{"formula": "Sr4Ca3Sn3N2", "sg": "Cmmm", "xc": "DFT (r2SCAN)", "sunlight absorbed by an opaque piece [%]": 62, "daylight through a 10 nm film [%]": 35, "width of hyperbolic range [eV]": 0.00, "mean interband ε2 from 800 to 2500 nm": 6.4}
{"formula": "Y2Ru", "sg": "P-62m", "xc": "DFT (r2SCAN)", "sunlight absorbed by an opaque piece [%]": 42, "daylight through a 10 nm film [%]": 17, "width of hyperbolic range [eV]": 0.00, "mean interband ε2 from 800 to 2500 nm": 43}
{"formula": "tungsten diselenide (WSe2)", "sg": "C2/m", "xc": "r2SCAN+rVV10", "sunlight absorbed by an opaque piece [%]": 64, "daylight through a 10 nm film [%]": 52, "width of hyperbolic range [eV]": 0.00, "mean interband ε2 from 800 to 2500 nm": 13}
{"formula": "Sc2CSe", "sg": "R-3m", "xc": "DFT (r2SCAN)", "sunlight absorbed by an opaque piece [%]": 63, "daylight through a 10 nm film [%]": 35, "width of hyperbolic range [eV]": 0.00, "mean interband ε2 from 800 to 2500 nm": 3.6}
{"formula": "SrSn2Te4", "sg": "Cmcm", "xc": "r2SCAN+rVV10", "sunlight absorbed by an opaque piece [%]": 51, "daylight through a 10 nm film [%]": 27, "width of hyperbolic range [eV]": 0.00, "mean interband ε2 from 800 to 2500 nm": 26}
{"formula": "MgZr2As2", "sg": "P4/mbm", "xc": "DFT (r2SCAN)", "sunlight absorbed by an opaque piece [%]": 52, "daylight through a 10 nm film [%]": 27, "width of hyperbolic range [eV]": 0.00, "mean interband ε2 from 800 to 2500 nm": 20}
{"formula": "Am2TiO4", "sg": "I4/mmm", "xc": "r2SCAN+U", "sunlight absorbed by an opaque piece [%]": 70, "daylight through a 10 nm film [%]": 81, "width of hyperbolic range [eV]": 0.00, "mean interband ε2 from 800 to 2500 nm": 12}
{"formula": "ScMn2CP", "sg": "Cmcm", "xc": "DFT (r2SCAN)", "sunlight absorbed by an opaque piece [%]": 47, "daylight through a 10 nm film [%]": 27, "width of hyperbolic range [eV]": 0.00, "mean interband ε2 from 800 to 2500 nm": 38}
{"formula": "Ba2AuAs2", "sg": "C2/m", "xc": "r2SCAN+rVV10", "sunlight absorbed by an opaque piece [%]": 61, "daylight through a 10 nm film [%]": 33, "width of hyperbolic range [eV]": 0.00, "mean interband ε2 from 800 to 2500 nm": 5.3}
{"formula": "Tl2Ta2O7", "sg": "Fd-3m", "xc": "DFT (r2SCAN)", "sunlight absorbed by an opaque piece [%]": 74, "daylight through a 10 nm film [%]": 94, "mean interband ε2 from 800 to 2500 nm": 11}
{"formula": "Cu3MgFe4O12", "sg": "Im-3", "xc": "r2SCAN+U", "sunlight absorbed by an opaque piece [%]": 68, "daylight through a 10 nm film [%]": 56, "mean interband ε2 from 800 to 2500 nm": 11}
{"formula": "Na3Cl", "sg": "P4/mmm", "xc": "r2SCAN+rVV10", "sunlight absorbed by an opaque piece [%]": 26, "daylight through a 10 nm film [%]": 68, "width of hyperbolic range [eV]": 0.76, "mean interband ε2 from 800 to 2500 nm": 3.3}
{"formula": "Ru2HfSn", "sg": "P4/mmm", "xc": "DFT (r2SCAN)", "sunlight absorbed by an opaque piece [%]": 52, "daylight through a 10 nm film [%]": 25, "width of hyperbolic range [eV]": 0.00, "mean interband ε2 from 800 to 2500 nm": 26}
{"formula": "Ba3Cd2As4", "sg": "C2/m", "xc": "r2SCAN+rVV10", "sunlight absorbed by an opaque piece [%]": 66, "daylight through a 10 nm film [%]": 36, "width of hyperbolic range [eV]": 0.02, "mean interband ε2 from 800 to 2500 nm": 1.2}
{"formula": "La5Pb3As", "sg": "P6_3/mcm", "xc": "DFT (r2SCAN)", "sunlight absorbed by an opaque piece [%]": 54, "daylight through a 10 nm film [%]": 27, "width of hyperbolic range [eV]": 0.00, "mean interband ε2 from 800 to 2500 nm": 23}
{"formula": "Ca2LaGeN", "sg": "P4/mmm", "xc": "DFT (r2SCAN)", "sunlight absorbed by an opaque piece [%]": 63, "daylight through a 10 nm film [%]": 40, "width of hyperbolic range [eV]": 0.00, "mean interband ε2 from 800 to 2500 nm": 8.9}
{"formula": "Hf2Ni2Rh4C", "sg": "I4/mmm", "xc": "DFT (r2SCAN)", "sunlight absorbed by an opaque piece [%]": 45, "daylight through a 10 nm film [%]": 15, "width of hyperbolic range [eV]": 0.00, "mean interband ε2 from 800 to 2500 nm": 29}
{"formula": "Ca4C3S", "sg": "P1", "xc": "DFT (r2SCAN)", "sunlight absorbed by an opaque piece [%]": 74, "daylight through a 10 nm film [%]": 57, "width of hyperbolic range [eV]": 0.00, "mean interband ε2 from 800 to 2500 nm": 5.6}
{"formula": "HgCdPo2", "sg": "R3m", "xc": "r2SCAN+rVV10", "sunlight absorbed by an opaque piece [%]": 63, "daylight through a 10 nm film [%]": 39, "width of hyperbolic range [eV]": 0.00, "mean interband ε2 from 800 to 2500 nm": 6.6}
{"formula": "ScZrPTe", "sg": "R3m", "xc": "DFT (r2SCAN)", "sunlight absorbed by an opaque piece [%]": 52, "daylight through a 10 nm film [%]": 38, "width of hyperbolic range [eV]": 0.00, "mean interband ε2 from 800 to 2500 nm": 30}
{"formula": "BaSn2", "sg": "P-3m1", "xc": "DFT (r2SCAN)", "sunlight absorbed by an opaque piece [%]": 53, "daylight through a 10 nm film [%]": 21, "width of hyperbolic range [eV]": 0.00, "mean interband ε2 from 800 to 2500 nm": 13}
{"formula": "Ba2ZnBiAs", "sg": "Cmc2_1", "xc": "r2SCAN+rVV10", "sunlight absorbed by an opaque piece [%]": 62, "daylight through a 10 nm film [%]": 30, "width of hyperbolic range [eV]": 0.00, "mean interband ε2 from 800 to 2500 nm": 3.5}
{"formula": "Sr3Ga2Si4", "sg": "C2/m", "xc": "DFT (r2SCAN)", "sunlight absorbed by an opaque piece [%]": 53, "daylight through a 10 nm film [%]": 24, "width of hyperbolic range [eV]": 0.00, "mean interband ε2 from 800 to 2500 nm": 14}
{"formula": "AgCu2AsTe4", "sg": "I-42m", "xc": "r2SCAN+rVV10", "sunlight absorbed by an opaque piece [%]": 61, "daylight through a 10 nm film [%]": 34, "width of hyperbolic range [eV]": 0.00, "mean interband ε2 from 800 to 2500 nm": 18}